{"compound": "ordered Sb2Se0.5Te2.5", "space_group": "P2/m, #10", "system": "nanosheet, 2L", "method": "HSE06+D3(BJ)", "calculated Eg [eV]": 0.69}
{"compound": "MnCo2Al", "space_group": "Fm-3m", "system": "(110) surface, 9.9 Å film", "method": "GGA-PBEsol", "calculated Eg [eV]": 0.00}